monoclinic hafnium dioxide [No. 14], Pb_Hf defect, charge +1, spin 1/2, about C1 symmetry, nucleus: Hf with 7 O at 2.04 to 2.21 Å, 2.14 Å from the atom with the most spin; DD-PBE0 on HSE06 geometries; net spin within the atom's Voronoi cell -0.014 electrons